| formula | space group | theory | result |
|---|---|---|---|
| K2PtBi2 | Cmcm | r²SCAN+rVV10 | elastic modulus (E) 25 GPa |
| tetragonal europium nickel copper phosphide (EuNiCuP2) | I-4m2 | r2SCAN | mass density 7.37 g cm⁻³; decomposition energy ΔEd (compound minus competing phases) 3 meV/atom; cohesion energy 4.34 eV per atom; density of states at the Fermi level 0.41 per eV per atom |
| tetragonal Mn2Li4P2S | P4/nmm | r2SCAN | largest atom-resolved magnetic moment 3.82 μB; saturation magnetization 0.00 T; min(E_non-FM) − EFM -550 meV per magnetic atom |
| monoclinic P2Se3 | C2 | optB86b-vdW | mass density 3.97 g cm⁻³; decomposition energy ΔEd (compound minus competing phases) 13 meV/atom |